Simulation summary

formula & symmetry & system & theory & remark & result & measured \\
\hline
TaW & P4/nmm, No. 129 & - & r2SCAN & - & mean density of states in a window of roughly ±0.4 eV centred on E$_{F}$ 0.706 states/eV per atom & - \\
WPd$_{4}$ & I4/m, No. 87 & - & EAM (force field) & - & lowest ω$_{opt}$(Γ) (< 0 if imaginary) 109.1 1/cm & - \\
ZnHfN$_{2}$ & R$\bar{3}$m, No. 166 & - & PET-OMAD-S (machine-learned potential) & - & E$_{f}$ -1.02 eV per atom & - \\
Ca$_{5}$Ag & C2/m, No. 12 & (100) surface plane, 12.1 Å thin film & PET-MAD-S 1.6 (machine-learned potential) & - & surface energy 0.53 J m⁻² & - \\
Cd$_{2}$GeAs$_{4}$ & Pnma, No. 62 & Zn dopant on a Cd site, on 1 of 8 sublattice sites & HSE06 & - & calculated max. energy gap near E$_{F}$ 0.732 eV; calculated E$_{LUMO}$ − E$_{HOMO}$ 0.732 eV & - \\
KMnCl$_{3}$ & P4/mbm, No. 127 & (100) surface plane, 3.4 Å thin film & r2SCAN & not the ground state & ionization energy 5.25 eV & - \\
Sc$_{6}$As$_{4}$TeS & C2/m, No. 12 & - & HSE12s & - & mean density of states in a window of roughly ±0.4 eV centred on E$_{F}$ 0.273 states/eV per atom & - \\
Ti$_{3}$HfCN$_{3}$ & Pm$\bar{3}$m, No. 221 & Sn dopant on a Hf site, on 1 of 4 sublattice sites & mBEEF & - & mean density of states in a window of roughly ±0.4 eV centred on E$_{F}$ 0.380 states/eV per atom & - \\
monoclinic FeAsO$_{4}$ & P2$_{1}$/c, No. 14 & (001) surface plane, 11.0 Å thin film & HISS & not the ground state & magnetization M 0.72 μB per atom & - \\
MnPd3Ga2 & P4/mmm & neutral Mn-on-Ga antisite, 24-atom cell, from the pure elements & PBEsol & - & formation energy 0.82 eV & - \\
AgCd2GaS4 & Pmn21 & Au substituting for Ag, 1 in 4 & HSE06 & - & substitution energy E$_{sub}$ 0.73 eV & - \\
Cu$_{3}$Ge & Pm$\bar{3}$m, No. 221 & (311) surface plane, 4.4 Å thin film & HSE06 & - & work function 4.44 eV & Cu3Ge (Pmmn): work function = 4.47 eV (epitaxial film on sapphire, average value, Kelvin probe force microscopy) \\
Rb$_{2}$VSe$_{5}$ & C2, No. 5 & (001) surface plane, 14.8 Å thin film & r2SCAN & not the ground state; doubtful: the gap is so narrow that the bands may be crossed or inverted & calculated energy gap 0.14 eV & - \\
Hf$_{4}$AuZnC$_{2}$ & P$\bar{6}$m2, No. 187 & (11$\bar{2}$0) surface plane, 8.1 Å thin film & vdW-DF3-opt2 & doubtful: it includes the strain energy of another functional's geometry & surface energy 2.17 J m⁻² & - \\
Ti$_{2}$Co$_{2}$Cu$_{2}$GaAl & P$\bar{4}$m2, No. 115 & - & PBEsol & - & mean density of states in a window of roughly ±0.4 eV centred on E$_{F}$ 0.760 states/eV per atom & - \\
Zr$_{3}$Ti$_{3}$CoSe$_{2}$ & P$\bar{6}$2m, No. 189 & - & LDA & - & mean density of states in a window of roughly ±0.4 eV centred on E$_{F}$ 0.826 states/eV per atom & - \\